DFT results

## reaction SiH3Cl* → SiH3* + Cl* on Si-terminated NiSi2(111) precovered with 3.3 (EtCp) per nm², surface cell area 1.54 nm²
r2SCAN+rVV10//rev-vdW-DF2 results
remark: the same calculation in rev-vdW-DF2 missed its lab check on clean surfaces' barriers; the layer has a lower arrangement that the search missed; the barrier may be too high, as the path starts above the reactants' lowest state; the surface itself rearranges; the search may have missed a lower arrangement of the layer
activation energy from the adsorbed reactant: 1.57 eV
TS energy vs. gas-phase reactant: 1.23 eV

## CCCCC* formation from the C5* ring on Mo(110), ring-C5: a ring of bare carbon atoms
RPBE//rev-vdW-DF2 results
activation energy from the adsorbed reactant: 0.37 eV

## elementary step Ru(CH2CHCHCH2)(CO)3* + * → Ru(CO)3* + CH2CHCHCH2* on Ru(0001)
rev-vdW-DF2 results
remark: this method missed its lab check
activation energy from the adsorbed reactant: 0.32 eV
TS energy vs. gas-phase reactant: -3.91 eV

## the reaction Rh(CH3CH(CH2)CH3)(CO)2* → Rh(CH3C(CH2)CH3)(CO)2* + H* on Al/Rh-terminated RhAl(110)
optB88-vdW//rev-vdW-DF2 results
remark: the same calculation in rev-vdW-DF2 missed its lab check; the barrier may be too low, as DFT didn't follow the whole path
activation energy from the adsorbed reactant: 0.38 eV